Computed values

CNH2* on Ru(0001) by rev-vdW-DF2 -> q_Bader(ads) -0.36 e, work function shift on adsorption at 1 adsorbate per 1.02 nm² -0.75 eV, largest harmonic frequency of the adsorbed species 3448 cm-1
SiCl3* on Mo(321) by rev-vdW-DF2 (remark: some starts fell apart, so it may be short-lived) -> q_Bader(ads) -0.78 e, work function shift on adsorption at 1 adsorbate per 1.11 nm² -0.32 eV, largest harmonic frequency of the adsorbed species 372 cm-1